Calculated properties

When hexagonal intermetallic CeNiBe in P-62m, #189 is calculated with DFT (r2SCAN), the resistivity at 300 K of a square wire 8 nm wide in r2SCAN is 54.5 μΩ cm.
We ran DFT (r2SCAN) on tetragonal ScZr2NbC4 (scandium zirconium niobium carbide) in I4/mmm, #139 and found that its resistivity at 300 K of a square wire 8 nm wide in r2SCAN is 56.4 μΩ cm.
We ran DFT (r2SCAN) on La2MgSi2Te2 in P-3m1 and found that its resistivity at 300 K of a square wire 8 nm wide in r2SCAN is 42.2 μΩ cm.
We ran DFT (r2SCAN) on orthorhombic intermetallic CaCuGa in Imm2, #44 and found that its resistivity at 300 K of a square wire 8 nm wide in r2SCAN is 34.1 μΩ cm.
We ran DFT (r2SCAN) on hexagonal ScAlB4 (scandium aluminum boride) in P6/mmm, #191 and found that its resistivity at 300 K of a square wire 8 nm wide in r2SCAN is 13.8 μΩ cm.
We ran DFT (r2SCAN) on tetragonal SrSnAs (strontium tin arsenide) in P4/nmm, #129 and found that its resistivity at 300 K of a square wire 8 nm wide in r2SCAN is 69.6 μΩ cm.
When Zr3In in I4/mmm is calculated with DFT (r2SCAN), the resistivity at 300 K of a square wire 8 nm wide in r2SCAN is 44.8 μΩ cm.
When trigonal ScBe2C2 (scandium beryllium carbide) in P-3m1, #164 is calculated with DFT (r2SCAN), the resistivity at 300 K of a square wire 8 nm wide in r2SCAN is 22.2 μΩ cm.
When cubic La3AlBr3 (lanthanum aluminum bromide) in Pm-3m, #221 is calculated with DFT (r2SCAN), the resistivity at 300 K of a square wire 8 nm wide in r2SCAN is 90.1 μΩ cm.
When cubic intermetallic LaCd3 in Fm-3m, #225 is calculated with DFT (r2SCAN), the resistivity at 300 K of a square wire 8 nm wide in r2SCAN is 35.7 μΩ cm.
We ran DFT (r2SCAN) on rock-salt TaC in Fm-3m, #225 and found that its resistivity at 300 K of a square wire 8 nm wide in r2SCAN is 24.0 μΩ cm.
When YPd2Si2 in I4/mmm is calculated with DFT (r2SCAN), the resistivity at 300 K of a square wire 8 nm wide in r2SCAN is 15.6 μΩ cm.
We ran DFT (r2SCAN) on LaMg2Si2 in P4/mmm and found that its resistivity at 300 K of a square wire 8 nm wide in r2SCAN is 42.5 μΩ cm.
We ran DFT (r2SCAN) on orthorhombic SrGeH in Cmcm, #63 and found that its resistivity at 300 K of a square wire 8 nm wide in r2SCAN is 34.2 μΩ cm.
When tetragonal intermetallic LiGa2Al2 in I4/mmm, #139 is calculated with DFT (r2SCAN), the resistivity at 300 K of a square wire 8 nm wide in r2SCAN is 22.8 μΩ cm.
We ran DFT (r2SCAN) on CaIr2Ge2 in I4/mmm and found that its resistivity at 300 K of a square wire 8 nm wide in r2SCAN is 25.2 μΩ cm.
When tetragonal Na4IrGe (sodium iridium germanide) in P4/nmm, #129 is calculated with DFT (r2SCAN), the resistivity at 300 K of a square wire 8 nm wide in r2SCAN is 31.1 μΩ cm.
We ran DFT (r2SCAN) on NiPd2Be3 in P4/mmm and found that its resistivity at 300 K of a square wire 8 nm wide in r2SCAN is 19.9 μΩ cm.
When L12 ZrRh3 is calculated with DFT (r2SCAN), the resistivity at 300 K of a square wire 8 nm wide in r2SCAN is 19.4 μΩ cm.
We ran DFT (r2SCAN) on cubic intermetallic OsIr7Al8 in Pm-3m, #221 and found that its resistivity at 300 K of a square wire 8 nm wide in r2SCAN is 24.7 μΩ cm and its thermal conductivity of the electrons at 300 K is 380 W/(m K).
We ran DFT (r2SCAN) on Heusler LiNi2Sn and found that its resistivity at 300 K of a square wire 8 nm wide in r2SCAN is 21.4 μΩ cm.
When trigonal LaMg2Sb2 (lanthanum magnesium antimonide) in P-3m1, #164 is calculated with DFT (r2SCAN), the resistivity at 300 K of a square wire 8 nm wide in r2SCAN is 59.4 μΩ cm.
We ran DFT (r2SCAN) on Sr2RhH4 in I4/mmm and found that its resistivity at 300 K of a square wire 8 nm wide in r2SCAN is 36.7 μΩ cm.
We ran DFT (r2SCAN) on WGaAl4 in P6322 and found that its resistivity at 300 K of a square wire 8 nm wide in r2SCAN is 32.4 μΩ cm.